r2SCAN-D4//PBE0-D3(BJ) gives the gas-phase reaction HfCl3(NHEt) → HfCl3(NH2) + C2H4 (remark: not checked against measurements) a ΔH$_{rxn}$ at 298 K of 77.9 kJ mol⁻¹.
PW6B95-D3(BJ)//ωB97X-D3(BJ) predicts that the gas-phase reaction WCl5 + Si(OH)2(OSiH3)2 → W(OSi(OH)(OSiH3)2)Cl4 + HCl (second reactant: a molecular model of a geminal silanol; surface modeled: silica) (remark: not checked against measurements; strong spin-orbit coupling is left out) has a Δ$_{r}$H(298 K) of -53.1 kJ mol⁻¹.
PBE0-D3(BJ)//ωB97X-D3(BJ) predicts that the gas-phase proton-transfer reaction Al(CH$_{3}$)$_{2}$Cl + CH$_{3}$OH → Al(CH$_{3}$O)(CH$_{3}$)$_{2}$ + HCl has a Δ$_{r}$H(298 K) of 33.5 kJ mol⁻¹.
ωB97M-V//ωB97X-D3(BJ) predicts that the gas-phase ligand-exchange reaction InF3 + AlCl3 → InClF2 + AlCl2F (remark: not checked against measurements) has a Δ$_{r}$H(298 K) of -84.6 kJ mol⁻¹, a Gibbs free energy of the products relative to the reactants at 100 °C and 1 bar of -90.5 kJ mol⁻¹, a Gibbs free energy of the products relative to the reactants at 200 °C and 1 bar of -92.0 kJ mol⁻¹, a Gibbs free energy of the products relative to the reactants at 300 °C and 1 bar of -93.6 kJ mol⁻¹ and a Gibbs free energy of the products relative to the reactants at 400 °C and 1 bar of -95.1 kJ mol⁻¹.
r2SCAN-D4//PBE0-D3(BJ) gives the gas-phase reaction Sn(NEt2)4 → SnH(NEt2)3 + EtN=CHMe (remark: not checked against measurements) a ΔH$_{rxn}$ at 298 K of 74.1 kJ mol⁻¹.
PBE0-D3(BJ)//ωB97X-D3(BJ) gives the gas-phase oxidative addition of HI to RhCl(PF3) to form RhHClI(PF3) (remark: the same calculation in ωB97M-V missed its lab check on transition metals' reaction enthalpies) a Δ$_{r}$H(298 K) of -162.3 kJ mol⁻¹.
ωB97M-V//PBE0-D3(BJ) gives the gas-phase reaction BH2(OiPr) → BH3 + Me2CO (remark: not checked against measurements) a ΔH$_{rxn}$ at 298 K of 204.2 kJ mol⁻¹, a ΔG$_{rxn}$ at 298 K and 1 bar of 157 kJ mol⁻¹, a ΔG$_{rxn}$ at 500 K and 1 bar of 125 kJ mol⁻¹ and a ΔG$_{rxn}$ at 700 K and 1 bar of 93 kJ mol⁻¹.
ωB97M-V//PBE0-D3(BJ) gives the gas-phase reaction InEt3 + H2S → InEt2(SH) + C2H6 (remark: not checked against measurements) a ΔH$_{rxn}$ at 298 K of -136.1 kJ mol⁻¹, a ΔG$_{rxn}$ at 298 K and 1 bar of -133 kJ mol⁻¹, a ΔG$_{rxn}$ at 500 K and 1 bar of -132 kJ mol⁻¹ and a ΔG$_{rxn}$ at 700 K and 1 bar of -131 kJ mol⁻¹.
r2SCAN-D4//ωB97X-D3(BJ) gives the ligand-exchange pathway from GaF$_{3}$ + Al(CH$_{3}$)$_{2}$Cl to GaClF$_{2}$ + Al(CH$_{3}$)$_{2}$F in the gas phase (remark: not checked against measurements) a Δ$_{r}$H(298 K) of -56.7 kJ mol⁻¹.
ωB97M-V//PBE0-D3(BJ) predicts that the gas-phase reaction CH2CCH2 → CH2CCH + H has a Δ$_{r}$H(298 K) of 383.7 kJ mol⁻¹.
r2SCAN-D4//ωB97X-D3(BJ) predicts that the gas-phase reaction RuCp2 + SiF(OSiH3)3 → RuCpF + Si(OSiH3)3(cyclo[CHCHCHCHCH]) (second reactant: a molecular model of a fluoride; surface modeled: silica) (remark: not checked against measurements) has a Δ$_{r}$H(298 K) of 363.9 kJ mol⁻¹.
CCSD(T)//ωB97X-D3(BJ) predicts that the gas-phase ligand exchange YCl3 + BH3 → YHCl2 + BH2Cl (remark: not checked against measurements) has a Δ$_{r}$H(298 K) of 136.4 kJ mol⁻¹.